Computed values

* SiH2Cl2 on Ni/Si-terminated NiSi(111) in the presence of preadsorbed CH2CHCH2 (1.7 × 10¹⁴ cm⁻²), surface cell area 1.16 nm²: rev-vdW-DF2 adsorbate Cl–Si bond length 2.06 Å, adsorbate Si–H bond length 1.48 Å